Q: What does HSE06 hybrid DFT give for the scandium–vacancy complex (ScHf–VO) in monoclinic HfO2 (charge 0, spin 1/2, on the O site with 3 Hf at a mean 2.08 Å, about C1 symmetry, nucleus: Hf with 7 O at 2.05 to 2.25 Å, 3.38 Å from the atom with the most spin) (remark: hardly checked against measurements for such a metal; the orbital term is left out, and may be large; the isotropic part lacks core polarization)?
A: The isotropic hyperfine coupling constant of ¹⁷⁷Hf is 16.2 MHz and the dipolar ¹⁷⁷Hf hyperfine coupling constant T (A∥ = a_iso + 2T) is 0.42 MHz.